Y2ScAlO6 in P-6m2
functional: DFT-PBEsol
electron band mass: 0.88 mₑ

SnPtS2Se2 in Pm
functional: PBE+D3(BJ)
remark: doubtful: the gap is so narrow that the bands may be inverted
electron band mass: 0.66 mₑ

2H beta-gallium monoselenide, two-dimensional structure, layer count 2
functional: r2SCAN+D3(BJ)
remark: doubtful
electron band mass: 0.16 mₑ

AsK4PZn in R3m, #160
functional: PBEsol+D3(BJ)
electron band mass: 0.26 mₑ